Compound, Space group, Case, Theory, Remark, Result, experiment
ZrTi7N4, Cm, -1% biaxial strain in the (001) plane, PW91, -, electronic DOS in a window of about ±0.4 eV centered on the Fermi energy 0.533 states/eV per atom; E_strain 2.527 meV/atom; direction-averaged in-plane stress σ_ip (positive for tension) -3.095 GPa, -
BaPbZrHfO6, "P4mm, tetragonal", at a pressure of 5 GPa, PBEsol, doubtful, hole effective mass (harmonic mean over directions) 1.691 m0, -
TaZn2, Fd-3m, -, MACE-MPA-0 (machine-learned potential), -, formation energy -0.10 eV atom⁻¹, -
Nb3Mo2CN4, Amm2, +0.75% biaxial strain in the (001) plane, SevenNet-0 (machine-learned potential), -, E_strain 2.262 meV/atom; direction-averaged in-plane stress σ_ip (positive for tension) 4.389 GPa, -
HgMn, P4/mmm, on the lattice of PtMn, PBEsol, -, electronic DOS in a window of about ±0.4 eV centered on the Fermi energy 0.768 states/eV per atom; largest atomic spin magnetic moment 3.065 Bohr magnetons, "unstrained HgMn (Pm-3m): ordered moment 3.7 μB (powder, for Mn, neutron diffraction)"
HfNb3O8, Immm, -0.8% biaxial strain in the (001) plane, PBEsol, -, electronic DOS in a window of about ±0.4 eV centered on the Fermi energy 0.511 states/eV per atom; E_strain 2.626 meV/atom; direction-averaged in-plane stress σ_ip (positive for tension) -4.458 GPa, -
intermetallic MgGd3Ni14, "R3m, rhombohedral", -, PBE+U, -, "computed E_CBM − E_VBM over the mesh k-points only (may exceed the true E_g, taken as 0 if below 0.1 eV) 0.00 eV", -
intermetallic Au7Cu3, "C2, monoclinic", (100) in-plane biaxial strain of -1.5%, WC, "doubtful: the k-mesh, or the interpolation on it, may be too coarse", electronic DOS in a window of about ±0.2 eV centered on the Fermi energy 0.304 states/eV per atom, -
intermetallic WTiAl10, "P312, trigonal", under uniaxial strain of -1% in the [0001] direction, PET-OMAD-S (machine-learned potential), -, "E_strain 0.988 meV/atom; σ (uniaxial, tension positive) -2.056 GPa", -
Zn2HfSnO6, R3, -, SevenNet-l3i5 (machine-learned potential), without LO-TO splitting, highest optical phonon frequency at Γ 698 cm⁻¹, -
ordered Hg0.5Mg0.5Se0.5Te0.5, "R3m, rhombohedral", -, PET-MAD-S 1.6+D3(BJ) (machine-learned potential), -, G_Hill 14.31 GPa; Young's modulus E in the Hill approximation 38.67 GPa; C11 66.71 GPa; C12 34.83 GPa; C13 29.31 GPa; C33 69.97 GPa, -
ordered W0.5Mo0.5SeTe, "P-6m2, hexagonal", (0001) in-plane biaxial strain of -1.2%, r2SCAN+rVV10, -, hole effective mass (harmonic mean over directions) 0.650 m0, -
intermetallic K4AgAlSn2, "C2/m, monoclinic", -, LDA, doubtful: the gap is so narrow that the bands may be inverted, electron effective mass 0.29 m0, -
KScTi2O6, Amm2, -, HSE06, -, computed energy gap 4.00 eV, -
chromium tantalum nitride CrTaN2, "P4/mmm, tetragonal", -, MACE-MPA-0 (machine-learned potential), -, formation energy -0.71 eV atom⁻¹, -
cubic perovskite BaMoO3, Pm-3m, at 10 GPa, PW91+U, -, V/N 12.8 Å^3/atom, -